DFT results

Within a collision-limit estimate on ωB97M-V//PBE0-D3(BJ), the gas-phase reaction SnMe2Cl2 → SnMe2Cl + Cl (remark: not checked against measurements) is found to have a log10 of the upper-bound first-order rate constant (s⁻¹) in the high-pressure limit at 200 °C of -26.5, a log10 of the upper-bound first-order rate constant (s⁻¹) in the high-pressure limit at 300 °C of -18.9 and a log10 of the upper-bound first-order rate constant (s⁻¹) in the high-pressure limit at 400 °C of -13.5.
Within HSE, As at the Si position in α-quartz SiO2 (charge 0, spin 1/2, about C2 symmetry, nucleus: Si with 4 O at 1.61 to 1.62 Å, 3.09 Å from the atom with the most spin, mean of 2 alike) (remark: this charge is never the stable one; the isotropic part lacks core polarization) is found to have an isotropic ²⁹Si hyperfine parameter A_iso of 4.32 MHz and an axial component b of the ²⁹Si hyperfine tensor (A∥ = a + 2b) of -1.53 MHz.
the reaction CO* → C* + O* on Si-terminated CoSi2(111) precovered with 3.6 CO per nm² (1.12 nm² cell) was studied in harmonic transition-state theory on RPBE//rev-vdW-DF2, where its lg(k_fwd/s⁻¹) at 200 °C equals -13.2, its lg(k_fwd/s⁻¹) at 300 °C equals -8.8, its lg(k_fwd/s⁻¹) at 400 °C equals -5.7, its base-10 logarithm of the per-site reverse rate constant in s⁻¹ at 300 °C and unit coverages equals 8.8 and its log₁₀ of the reaction probability per gas-surface collision at 300 °C, without blocking by the layer equals -20.6.
Within harmonic transition-state theory on optB88-vdW//rev-vdW-DF2, the formation of MoCl3* and N* from MoNCl3* on the Mo/N-terminated β-Mo2N(001) slab (remark: the same calculation in rev-vdW-DF2 missed its lab check on barriers; a lower path, on which other bonds change too, may exist; a much lower path may exist) is found to have a lg(k_fwd/s⁻¹) at 200 °C of -4.6, a lg(k_fwd/s⁻¹) at 300 °C of -1.5, a lg(k_fwd/s⁻¹) at 400 °C of 0.8 and a base-10 logarithm of the per-site reverse rate constant in s⁻¹ at 300 °C and unit coverages of 1.2.
the gas-phase reaction MoOF4 + Si(OH)(CH3)(OSiH3)2 → Mo(OSi(CH3)(OSiH3)2)(OH)F4 (second reactant: a molecular model of a silanol beside a methyl; surface modeled: a low-k organosilicate) was studied in ωB97M-V//ωB97X-D3(BJ) (remark: not checked against measurements), where its heat of reaction ΔH at 298 K equals 8.7 kJ mol⁻¹, its Gibbs free energy of reaction at 100 °C and 1 bar equals 81.0 kJ mol⁻¹, its Gibbs free energy of reaction at 200 °C and 1 bar equals 100.5 kJ mol⁻¹, its Gibbs free energy of reaction at 300 °C and 1 bar equals 119.7 kJ mol⁻¹ and its Gibbs free energy of reaction at 400 °C and 1 bar equals 138.7 kJ mol⁻¹.
The reaction O-H* + HfCp2Me2 → O-Hf(C5H5)Me2* + CpH (HfCp2Me2 = bis(cyclopentadienyl)dimethylhafnium) at a full inhibitor layer of (dimethylamino)trimethylsilane (bound by SiMe3(NMe2) + H* → SiC3H9* + C2H7N; 2.5 per nm²), less one molecule per cell, on amorphous HfO2 with 6.7 OH per nm² (1.19 nm² cell, gas at 10 Pa) was studied in transition-state theory on rev-vdW-DF2//r2SCAN+rVV10 (remark: not checked against measurements; from a constrained structure, not a true saddle; one patch of a glass that a learned potential made; with estimated vibrations), where its log10 of the site-normalised net rate (s⁻¹) at 150 °C, parallel reactions not considered equals -21.0, its log10 of the site-normalised net rate (s⁻¹) at 250 °C, parallel reactions not considered equals -17.5 and its log10 of the site-normalised net rate (s⁻¹) at 350 °C, parallel reactions not considered equals -15.1.
Within r²SCAN, a Ga atom (bonded to 4 O; 2.34 Å from the defect) at interstitial H (charge +1; as a hydroxyl; nearest metals Ga at 2.3 Å, In at 2.5 Å, In at 2.8 Å, In at 3.1 Å and Zn at 3.2 Å) in non-crystalline InGaZnO4 formed by cooling at 3 kelvin per picosecond (remark: not checked against measurements; a learned potential made the glass; without the cell's charged background, about 0.2 eV higher per unit of positive charge; with the core hole its sign may differ) is found to have an initial-state Ga 1s core-level shift (CLS) from the mean Ga binding energy in the defect-free film of 0.19 eV and an initial-state gallium 1s core-electron binding energy minus that of the same atom without the defect of 0.18 eV.
a free-standing (110) film of 8 cation layers cut from polar orthorhombic (Pca21) Hf0.5Zr0.5O2 (polar axis c, Hf and Zr in alternate planes, with 2 H2O taken up on each face per 37 Å² cell) was studied in r2SCAN+rVV10 (remark: not checked against measurements; sensitive to the arrangement of H), where its ⟨dM–O⟩ for μ_3-O at the higher-E_vac surface equals 2.09 Å, its ⟨q_Bader⟩ of O bound to 3 cations at the higher-E_vac surface equals -1.32 e, its mean d(cation–OH) for OH bonded to 1 cation on the face with higher E_vac equals 1.98 Å, its mean Bader charge on OH coordinated to 1 cation on the higher-vacuum-level side equals -0.66 e, its average bond length of 2-fold cation-coordinated OH at the termination with the higher vacuum level equals 2.17 Å and its ⟨q_Bader⟩ for OH coordinated by 2 cations on the higher-E_vac surface equals -0.69 e.
perovskite SrTiO3 ((001) film clamped to the lattice of SrRuO3, space group Cc, pseudocubic axes a ≤ b, single domain at 0 K and fixed strain) was studied in GGA-PBEsol (remark: the same calculation in r2SCAN+rVV10 missed its lab check; functionals disagree over twofold along one direction; functionals disagree on how polar it is; the cell is polar, so this may be a frozen ferroelectric's response; its symmetry isn't settled; omits the quantum motion that keeps real SrTiO3 non-polar), where its lowest principal static dielectric constant equals 141, its middle principal value of the diagonalised static permittivity tensor equals 269 and its largest principal zero-frequency dielectric constant equals 451.
H2O on Al-terminated gamma-TiAl(110) was studied in detailed balance with unit sticking on RPBE//rev-vdW-DF2 (remark: the same calculation in rev-vdW-DF2 missed its lab check on binding energies), where its log10 of the rate constant for desorption in s⁻¹ at 200 °C equals 12.4, its log10 of the rate constant for desorption in s⁻¹ at 300 °C equals 12.7 and its log10 of the rate constant for desorption in s⁻¹ at 400 °C equals 12.9.
Within r²SCAN, a Zn atom (bonded to 4 O; 2.68 Å from the defect) at interstitial H (charge +1; as a hydroxyl; nearest metals Ga at 2.3 Å, Ga at 2.3 Å, Zn at 2.7 Å, In at 2.8 Å and Zn at 3.0 Å) in amorphous mixed oxide of indium, gallium and zinc in the atomic proportions 2:1:2 (remark: such values missed their lab check; a learned potential made the glass) is found to have an electric quadrupole interaction constant C_Q(⁶⁷Zn) of 21.2 MHz and an asymmetry ηQ of the quadrupole coupling tensor of 0.24.
Al(CH3)2Cl adsorbed on Al/Rh-terminated RhAl(110) was studied in RPBE//rev-vdW-DF2 (remark: the same calculation in rev-vdW-DF2 missed its lab check), where its adsorption energy ΔE_ads (exothermic negative) equals -0.56 eV and its energy of formation from Al(s), CH4(g), HCl(g) and H2(g) equals -0.31 eV.